Calculated properties

compound  symmetry  system  theory  result  measured
antifluorite Mg2Sn  Fm-3m  +4.5% shear strain between [001] and [110]  DFT-PBE  lowest zone-center optical phonon frequency (negative if imaginary) 172.3 1/cm  -
BaTiO3  Amm2  -2.4% biaxial strain in the (001) plane  DFT-PBEsol  ε(0) 46.1  unstrained BaTiO3 (orthorhombic, Amm2): static permittivity 800 (213 to 268 K, approximate, below 1e8 Hz)
Fe7Co  C2/m  +1.5% uniaxial strain along [001]  DFT-PBE  magnetic moment per atom 2.32 Bohr magnetons per atom  -
Al4PAs2Sb  Pm  -0.75% biaxial strain in the (010) plane  GFN1-xTB (tight binding)  E_strain 0.937 meV atom⁻¹; average in-plane normal stress (+ tensile, − compressive) -0.893 GPa  -
WRuN2  P3m1  -  PET-MAD-S 1.6 (machine-learned potential)  E_form 0.07 eV per atom  -
HfZrNi6  P-6m2  +3% uniaxial strain along [11-20]  DFT-PBE  average volume per atom 13.2 A^3/atom  -
Co21B6Sn2  Fm-3m  -  DFT-PBE  magnetic moment per atom 0.68 Bohr magnetons per atom  saturation moment per atom 0.514 μB (tau (Cr23C6 type), per Co atom, extrapolated to 0 K and infinite field)
Fe8Ni3Si5  Pm-3m  -  DFT-PBE  E_form -0.28 eV per atom  -